Cs2AuZnO (P21/m) was studied in r2SCAN+rVV10, where its oxygen 2p occupation number per atom equals 5.4 and its barycentre of the filled part of the O 2p band referenced to the Fermi energy equals -2.66 eV.

Ca2Au3GaGe4 (P-4m2) was studied in r²SCAN, where its germanium 4s occupation number per atom equals 1.6, its barycentre of the filled part of the Ge 4s band referenced to the Fermi energy equals -8.71 eV, its germanium 4p occupation number per atom equals 3.2 and its barycentre of the filled part of the Ge 4p band referenced to the Fermi energy equals -3.57 eV.

Within r²SCAN, Sc3Sb2P (Fddd) is found to have a scandium 3d occupation number per atom of 1.8, a barycentre of the filled part of the Sc 3d band referenced to the Fermi energy of -2.33 eV, an antimony 5s occupation number per atom of 1.6, a barycentre of the filled part of the Sb 5s band referenced to the Fermi energy of -9.29 eV, an antimony 5p occupation number per atom of 4.0 and a barycentre of the filled part of the Sb 5p band referenced to the Fermi energy of -2.42 eV.

CsLaCuF6 (Imma) was studied in r2SCAN+U, where its cesium 5p occupation number per atom equals 6.0, its band center ε_5p − E_VBM of occupied Cs states equals -5.54 eV, its lanthanum 5d occupation number per atom equals 0.9, its band center ε_5d − E_VBM of occupied La states equals -3.44 eV, its lanthanum 4f occupation number per atom equals 0.2 and its band center ε_4f − E_VBM of occupied La states equals -2.61 eV.

Within r²SCAN, La2Pd3AgGa4 (P-4m2) is found to have a silver 4d occupation number per atom of 9.7, a barycentre of the filled part of the Ag 4d band referenced to the Fermi energy of -5.35 eV, a gallium 4s occupation number per atom of 1.2, a barycentre of the filled part of the Ga 4s band referenced to the Fermi energy of -6.46 eV, a gallium 4p occupation number per atom of 2.1 and a barycentre of the filled part of the Ga 4p band referenced to the Fermi energy of -2.52 eV.

Within r2SCAN+rVV10, Rb2K3LiI6 (C2/m) is found to have a rubidium 4p occupation number per atom of 6.0, a band center ε_4p − E_VBM of occupied Rb states of -9.40 eV, a potassium 3p occupation number per atom of 6.0, a band center ε_3p − E_VBM of occupied K states of -12.43 eV, an iodine 5p occupation number per atom of 5.7 and a band center ε_5p − E_VBM of occupied I states of -0.66 eV.

Within r²SCAN, Ag4ZnPd3O8 (C2/m) is found to have a silver 4d occupation number per atom of 9.7, a barycentre of the filled part of the Ag 4d band referenced to the Fermi energy of -4.37 eV, a zinc 3d occupation number per atom of 9.9, a barycentre of the filled part of the Zn 3d band referenced to the Fermi energy of -5.85 eV, a palladium 4d occupation number per atom of 8.1 and a barycentre of the filled part of the Pd 4d band referenced to the Fermi energy of -4.43 eV.

Within r²SCAN, V2Rh6Pt (C2/m) is found to have a vanadium 3d occupation number per atom of 3.7, a barycentre of the filled part of the V 3d band referenced to the Fermi energy of -2.22 eV, a rhodium 4d occupation number per atom of 8.2, a barycentre of the filled part of the Rh 4d band referenced to the Fermi energy of -3.08 eV, a platinum 5d occupation number per atom of 8.8 and a barycentre of the filled part of the Pt 5d band referenced to the Fermi energy of -4.19 eV.

Ga2Ge2O7 (P21/c) was studied in r²SCAN, where its germanium 4p occupation number per atom equals 1.0, its band center ε_4p − E_VBM of occupied Ge states equals -4.04 eV, its oxygen 2p occupation number per atom equals 5.0 and its band center ε_2p − E_VBM of occupied O states equals -2.35 eV.

SbP2O7 (P21/c) was studied in r²SCAN, where its antimony 5s occupation number per atom equals 1.3, its band center ε_5s − E_VBM of occupied Sb states equals -7.81 eV, its antimony 5p occupation number per atom equals 1.2, its band center ε_5p − E_VBM of occupied Sb states equals -8.01 eV, its phosphorus 3p occupation number per atom equals 1.0 and its band center ε_3p − E_VBM of occupied P states equals -7.44 eV.

NaLi3Ti2O6 (C2/m) was studied in r²SCAN, where its titanium 3d occupation number per atom equals 2.0, its band center ε_3d − E_VBM of occupied Ti states equals -2.93 eV, its oxygen 2p occupation number per atom equals 5.1 and its band center ε_2p − E_VBM of occupied O states equals -1.93 eV.

Within r²SCAN, LaNiSn (Pnma) is found to have a lanthanum 5d occupation number per atom of 2.3, a barycentre of the filled part of the La 5d band referenced to the Fermi energy of -2.22 eV, a lanthanum 4f occupation number per atom of 0.2, a barycentre of the filled part of the La 4f band referenced to the Fermi energy of -1.46 eV, a nickel 3d occupation number per atom of 8.9 and a barycentre of the filled part of the Ni 3d band referenced to the Fermi energy of -1.60 eV.

YRh5Sb2 (Immm) was studied in r²SCAN, where its yttrium 4d occupation number per atom equals 1.9, its barycentre of the filled part of the Y 4d band referenced to the Fermi energy equals -2.29 eV, its rhodium 4d occupation number per atom equals 8.4, its barycentre of the filled part of the Rh 4d band referenced to the Fermi energy equals -2.42 eV, its antimony 5s occupation number per atom equals 1.5 and its barycentre of the filled part of the Sb 5s band referenced to the Fermi energy equals -10.62 eV.

Within r²SCAN, SrAlF5 (I4/m) is found to have an aluminum 3p occupation number per atom of 0.5, a band center ε_3p − E_VBM of occupied Al states of -3.17 eV, a fluorine 2p occupation number per atom of 5.7 and a band center ε_2p − E_VBM of occupied F states of -1.69 eV.

IrPdIn2 (Fm-3m) was studied in r²SCAN, where its indium 5p occupation number per atom equals 2.0 and its barycentre of the filled part of the In 5p band referenced to the Fermi energy equals -4.39 eV.

Cs2TeF7 (C2/c) was studied in r²SCAN, where its fluorine 2p occupation number per atom equals 5.6 and its band center ε_2p − E_VBM of occupied F states equals -4.07 eV.

Within r²SCAN, Y3MgCu8 (R3m) is found to have an yttrium 4d occupation number per atom of 2.5, a barycentre of the filled part of the Y 4d band referenced to the Fermi energy of -2.32 eV, a copper 3d occupation number per atom of 9.7 and a barycentre of the filled part of the Cu 3d band referenced to the Fermi energy of -3.19 eV.

Within r2SCAN+rVV10, Tl2PbPaBr8 (P2/m) is found to have a thallium 6s occupation number per atom of 2.0, a band center ε_6s − E_VBM of occupied Tl states of -4.70 eV, a thallium 6p occupation number per atom of 0.8, a lead 6s occupation number per atom of 2.0, a band center ε_6s − E_VBM of occupied Pb states of -8.01 eV and a lead 6p occupation number per atom of 1.3.

CaYMn4Ge4 (P4/mmm) was studied in r²SCAN, where its germanium 4p occupation number per atom equals 3.5 and its barycentre of the filled part of the Ge 4p band referenced to the Fermi energy equals -3.17 eV.

Within r²SCAN, La2Zn4GaGe3 (P-4m2) is found to have a germanium 4p occupation number per atom of 3.5 and a barycentre of the filled part of the Ge 4p band referenced to the Fermi energy of -3.42 eV.

C6H4CoN4O2 (P212121) was studied in r2SCAN+rVV10, where its cobalt 3d occupation number per atom equals 7.3, its band center ε_3d − E_VBM of occupied Co states equals -1.93 eV, its carbon 2p occupation number per atom equals 2.5, its band center ε_2p − E_VBM of occupied C states equals -5.90 eV, its oxygen 2p occupation number per atom equals 4.7 and its band center ε_2p − E_VBM of occupied O states equals -4.30 eV.

NbVRh2 (P4/mmm) was studied in r²SCAN, where its niobium 4d occupation number per atom equals 4.2, its barycentre of the filled part of the Nb 4d band referenced to the Fermi energy equals -2.89 eV, its vanadium 3d occupation number per atom equals 3.7, its barycentre of the filled part of the V 3d band referenced to the Fermi energy equals -1.88 eV, its rhodium 4d occupation number per atom equals 8.2 and its barycentre of the filled part of the Rh 4d band referenced to the Fermi energy equals -3.15 eV.

Ti5NbIn4 (P4/mmm) was studied in r²SCAN, where its titanium 3d occupation number per atom equals 2.9, its barycentre of the filled part of the Ti 3d band referenced to the Fermi energy equals -1.26 eV, its niobium 4d occupation number per atom equals 4.4, its barycentre of the filled part of the Nb 4d band referenced to the Fermi energy equals -1.26 eV, its indium 5s occupation number per atom equals 1.1 and its barycentre of the filled part of the In 5s band referenced to the Fermi energy equals -6.22 eV.

Within r2SCAN+rVV10, C10H9AuBrNS (P-1) is found to have a nitrogen 2p occupation number per atom of 3.0, a band center ε_2p − E_VBM of occupied N states of -6.00 eV, a hydrogen 1s occupation number per atom of 0.7, a band center ε_1s − E_VBM of occupied H states of -5.38 eV, a gold 5d occupation number per atom of 9.5 and a band center ε_5d − E_VBM of occupied Au states of -1.94 eV.

Eu3P6O6N8 (P-3) was studied in r²SCAN, where its oxygen 2p occupation number per atom equals 4.8, its band center ε_2p − E_VBM of occupied O states equals -7.03 eV, its nitrogen 2p occupation number per atom equals 3.9 and its band center ε_2p − E_VBM of occupied N states equals -6.56 eV.

Within r²SCAN, La3In2Ga4 (C2/m) is found to have an indium 5p occupation number per atom of 2.1, a barycentre of the filled part of the In 5p band referenced to the Fermi energy of -2.22 eV, a gallium 4s occupation number per atom of 1.0, a barycentre of the filled part of the Ga 4s band referenced to the Fermi energy of -6.63 eV, a gallium 4p occupation number per atom of 2.2 and a barycentre of the filled part of the Ga 4p band referenced to the Fermi energy of -2.25 eV.

TlMo2O2Cl7 (P-1) was studied in r2SCAN+U+rVV10, where its thallium 6s occupation number per atom equals 2.0, its band center ε_6s − E_VBM of occupied Tl states equals -2.91 eV, its thallium 6p occupation number per atom equals 0.5, its band center ε_6p − E_VBM of occupied Tl states equals -2.46 eV, its molybdenum 4d occupation number per atom equals 3.8 and its band center ε_4d − E_VBM of occupied Mo states equals -4.03 eV.

Zn2InAl2 (I4/mmm) was studied in r²SCAN, where its aluminum 3p occupation number per atom equals 2.5 and its barycentre of the filled part of the Al 3p band referenced to the Fermi energy equals -3.87 eV.

Ba5Sb4 (Cmce) was studied in r2SCAN+rVV10, where its barium 5p occupation number per atom equals 6.0, its band center ε_5p − E_VBM of occupied Ba states equals -13.73 eV, its antimony 5s occupation number per atom equals 1.8, its band center ε_5s − E_VBM of occupied Sb states equals -8.28 eV, its antimony 5p occupation number per atom equals 4.7 and its band center ε_5p − E_VBM of occupied Sb states equals -1.46 eV.

Within r²SCAN, NiAuIn2 (Imm2) is found to have a nickel 3d occupation number per atom of 9.0, a barycentre of the filled part of the Ni 3d band referenced to the Fermi energy of -1.75 eV, a gold 5d occupation number per atom of 9.6, a barycentre of the filled part of the Au 5d band referenced to the Fermi energy of -4.81 eV, an indium 5s occupation number per atom of 1.2 and a barycentre of the filled part of the In 5s band referenced to the Fermi energy of -5.98 eV.

Within r²SCAN, Li3CrO4Cl (P4/nmm) is found to have a chromium 3d occupation number per atom of 3.9, a band center ε_3d − E_VBM of occupied Cr states of -3.61 eV, a chlorine 3p occupation number per atom of 5.7, a band center ε_3p − E_VBM of occupied Cl states of -1.18 eV, an oxygen 2p occupation number per atom of 4.8 and a band center ε_2p − E_VBM of occupied O states of -1.99 eV.

Within r²SCAN, La5Au2Sb (I4/mcm) is found to have a lanthanum 5d occupation number per atom of 2.2, a barycentre of the filled part of the La 5d band referenced to the Fermi energy of -1.74 eV, a lanthanum 4f occupation number per atom of 0.1, a barycentre of the filled part of the La 4f band referenced to the Fermi energy of -1.57 eV, a gold 5d occupation number per atom of 9.5 and a barycentre of the filled part of the Au 5d band referenced to the Fermi energy of -5.00 eV.